Task: estimate the HSE06 result for La1 O8 P2 Rb1 Sr1 (space group P64).
Answer: calculated band gap 6.3 eV

Q: What does r2SCAN give for Ba4 Bi2 Ir1 O10 Rh1 (space group C2)?
A: The calculated band gap is 0.4 eV.

Q: What does HSE06 give for Li2ZnGeO4 (space group Pc)?
A: The calculated band gap is 5.1 eV.

Q: What does DD-r2SCANH with spin-orbit coupling give for I2 Sb2 Sn1 (space group P-3m1)?
A: The calculated band gap is 0.9 eV.

Task: estimate the DD-r2SCANH with spin-orbit coupling result for O4 S1 Zn1 (space group Pna21).
Answer: calculated band gap 8.7 eV

Q: What does HSE06 give for Fe2Ga(AsO4)3 (space group C2)?
A: The calculated band gap is 4.5 eV.

Q: What does r2SCAN+rVV10 give for Cr1 Ge1 O5 (space group Pc)?
A: The calculated band gap is 1.4 eV.

Q: What does GW (G0W0@r2SCAN) give for C3 N6 Sc2 (space group R-3c)?
A: The calculated band gap is 5.6 eV.